First-principles data

According to MS-PBEl, monoclinic B2Si3GeP2 (C2) has a mixing enthalpy with respect to I-42d BSi2P and I-42d BGe2P of 0.303 meV atom⁻¹.